- Y₃InO₆ (Pc): PBE0 (remark: doubtful: it includes the strain energy of another functional's geometry) energy of mixing from In2O3 and Y2O3 in the Pbcn structure 8.127 meV/atom